formula & symmetry & functional & bulk modulus B0 [GPa] \\
\hline
CdBe3Se2Te2 & #42 & MACE-MPA-0 (machine-learned potential) & 64 \\
TaLiN2 & #122 & PET-MAD-S 1.6+D3(BJ) (machine-learned potential) & 86 \\
ordered Cs0.75Li0.25Br & #221 & LDA & 17 \\
ScAl5N6 & P3m1 & GGA-PBEsol & 187 \\